First-principles data

Crystal & Functional & Remark & hop-over (roll-over) step-descent rate per path at 25 °C [s⁻¹] & hop-over (roll-over) step-descent rate per path at 100 °C [s⁻¹] & hop-over (roll-over) step-descent rate per path at 250 °C [s⁻¹] & hop-over (roll-over) step-descent rate per path at 400 °C [s⁻¹] \\
\hline
one adsorbed Cu atom at a step along the close-packed direction of Cu(100) with an alternating Cu–W edge & transition-state theory on PBEsol & the same calculation in r2SCAN+rVV10 missed its lab check on barriers; the added element's arrangement is assumed & 20 & 3600 & 1.4e+06 & 3.7e+07 \\